- Y2ZnIn (space group Fm-3m, #225), (110) surface, 12.8 Å film: r2SCAN+SOC surface energy per unit area 1.1 J m-2
- FePd3Cu (space group Cmcm, #63): PBEsol+SOC electronic density of states near the Fermi level (within about 0.2 eV) 0.572 states/eV per atom, largest local spin magnetic moment μ_spin 3.169 Bohr magnetons, magnitude of the largest atomic orbital magnetic moment 0.067 Bohr magnetons
- VZnGa2 (space group I-4m2, #119): DFT (LDA) electronic density of states near the Fermi level (within about 0.2 eV) 0.495 states/eV per atom, mean Fermi velocity ⟨vF⟩ 3.671 10⁵ m/s
- YHBrI (space group P-3m1, #164), sheet, 2 layers: r2SCAN+rVV10 energy of cleavage 0.2 J m-2
- Ag9Al2Sn (space group P4/mmm, #123): r2SCAN-L electronic density of states near the Fermi level (within about 0.4 eV) 0.300 states/eV per atom
- PbMnBr4 (space group P2/m, #10), sheet, 3 layers: DFT (LDA) largest local spin magnetic moment μ_spin 4.339 Bohr magnetons
- ZrTiCu (space group I4mm, #107), (100) surface, 9.2 Å film: hybrid DFT (HSE06) electronic density of states near the Fermi level (within about 0.2 eV) 0.719 states/eV per atom
- WTiO4 (space group I-4m2, #119), F at the O position (next to 2 Ti and 1 W), 25% F: DFT (r2SCAN) lattice parameter a 3.942 Å, unit-cell edge length c 8.429 Å, mean distance between the dopant and its 3 nearest neighbours 2.066 Å, relative change in mean atomic volume -0.155 %
- Y8CP3S4 (space group R-3m, #166), neutral Y vacancy defect (next to 3 P and 3 S), 32-atom cell, from the pure elements: hybrid DFT (HSE06) (remark: doubtful: it includes the strain energy of another functional's geometry) formation energy 3.4 eV
- NbW3S6Se2 (space group Imm2, #44), Bi at the Se position, 1 in 4: rVV10 energy of substitution 2.1 eV
- Ba2Au6SiGe (space group P4mm, #99): DFT (r2SCAN) ρ 11.15 g cm⁻³, mean distance to the closest neighbouring atom 2.671 Å, mean interatomic distance between germanium and its 5 nearest neighbouring atoms 2.607 Å, mean interatomic distance between silicon and its 5 nearest neighbouring atoms 2.487 Å
- ThPdPb (space group F-43m, #216), Co at the Pd position, 1 in 8: hybrid DFT (HSE06) theoretical maximum gap around the Fermi energy 0.487 eV, theoretical electronic gap between occupied and empty levels 0.000 eV